DFT results

[r²SCAN+SOC] CsAg2NbBr8 (space group P-1): valence-band spin splitting = 0.00 meV, valence-band spin-splitting strength αv = 0.00 eV Å, conduction band spin-splitting energy = 0.00 meV, conduction-band spin-splitting coefficient α = 0.00 eV Å
[r²SCAN+SOC] sodium zinc diphosphate (space group P42/mnm): valence-band spin splitting = 0.00 meV, valence-band spin-splitting strength αv = 0.00 eV Å, conduction band spin-splitting energy = 0.00 meV, conduction-band spin-splitting coefficient α = 0.00 eV Å
[r²SCAN+SOC] C11H18N4O5SZn (space group P-1): valence-band spin splitting = 0.00 meV, valence-band spin-splitting strength αv = 0.00 eV Å, conduction band spin-splitting energy = 0.00 meV, conduction-band spin-splitting coefficient α = 0.00 eV Å
[r²SCAN+SOC] ScLiGeS3 (space group P21/m): valence-band spin splitting = 0.00 meV, valence-band spin-splitting strength αv = 0.00 eV Å, conduction band spin-splitting energy = 0.00 meV, conduction-band spin-splitting coefficient α = 0.00 eV Å